Calculated properties

We ran PBEsol on rescaled r2SCAN geometries on migration of the S interstitial in titanium trialuminide in No. 139 (remark: not checked against measurements) and found that its diffusion barrier in the (001) plane without zero-point correction is 0.77 eV and its ZPE-corrected (001) in-plane migration barrier (ZPE from r2SCAN) is 0.73 eV.